{"formula": "fluorinated wurtzite ZnO(10-10), with 11.9 F per nm²", "case": "surface Zn atom (bonded to 3 F and O, and to Cl of the adsorbate; 1.3 Å below the adsorbate-free surface's top heavy atom) beside reacted TaCl5 (split into Cl4Ta (on F, O and Zn) and Cl (on Zn)), coverage 0.75 per nm²", "xc": "HSE06 ΔSCF on r²SCAN+rVV10 geometries", "remark": "its lab check passed, but had no case like this; the surface is metastable, as it has a lower form; other products may be lower", "core-level Zn 2p3/2 binding-energy shift (relative to the substrate's own line) [eV]": 0.63}